With the free ion's multiplets, we obtain for LiNpSb2 (space group P4/nmm) a free f ion's effective moment at 300 K of 2.9 μB.